{"formula": "Ca₂Sc₂Sb₂P(100) slab", "sg": "I4/mmm", "case": "thickness t = 7.2 Å", "xc": "MACE-MPA-0 (machine-learned potential)", "specific surface energy [J m⁻²]": 0.69}
{"formula": "Cd₄ZnSTe₄(112̄0) slab", "sg": "R3m", "case": "thickness t = 8.9 Å", "xc": "hybrid DFT (HSE06)", "specific surface energy [J m⁻²]": 0.21}
{"formula": "HgGeSe", "sg": "P21/m", "case": "(010) surface, 9.9 Å film", "xc": "hybrid DFT (HSE06)", "remark": "doubtful: it includes the strain energy of another functional's geometry", "specific surface energy [J m⁻²]": 0.09}
{"formula": "CaPb₂Te₃(010) slab", "sg": "Immm", "case": "thickness t = 12.8 Å", "xc": "DFT-PBEsol", "specific surface energy [J m⁻²]": 0.25}
{"formula": "Ca3InN3", "sg": "P63/m", "case": "(0001) surface, 7.5 Å film", "xc": "DFT (LDA)", "remark": "doubtful: it includes the strain energy of another functional's geometry", "specific surface energy [J m⁻²]": 0.74}
{"formula": "AgTlO₂(101̄0) slab", "sg": "R3̄m", "case": "thickness t = 9.9 Å", "xc": "DFT (LDA)", "remark": "doubtful: it includes the strain energy of another functional's geometry", "specific surface energy [J m⁻²]": 1.00}
{"formula": "FeN4", "sg": "P-1", "case": "(110) surface, 7.1 Å film", "xc": "DFT (LDA)", "remark": "doubtful: it includes the strain energy of another functional's geometry", "specific surface energy [J m⁻²]": 2.55}
{"formula": "Hf₂ZrO(100) slab", "sg": "Pnna", "case": "thickness t = 8.3 Å", "xc": "hybrid DFT (HSE06)", "remark": "doubtful: it includes the strain energy of another functional's geometry", "specific surface energy [J m⁻²]": 2.66}